DFT results

Q: What does r2SCAN+U+rVV10 give for MnThI6 (space group P-31m)?
A: The E_f is -1.15 eV atom⁻¹.

Task: estimate the DFT-r2SCAN result for monoclinic Dy₂TbRb₃O₆ (space group C2/m, #12).
Answer: E_f -2.97 eV atom⁻¹

Task: estimate the DFT-r2SCAN result for orthorhombic PdAgSbO₄ (space group Imma, #74).
Answer: E_f -0.89 eV atom⁻¹

Task: estimate the DFT-r2SCAN result for La2MgIr2Al (space group Ibam).
Answer: E_f -0.73 eV atom⁻¹